formula, space group, system, method, depth of the deepest CTL from the closest band edge (HSE06 hybrid functional) [eV], depth of the donor level below the conduction band minimum calculated with HSE06 [eV]
Fe1 H6 Sr2, "Fm3̄m, cubic", La dopant on a Sr site, the study of a defect in HSE06 (on r2SCAN's structures), 0.42, 0.42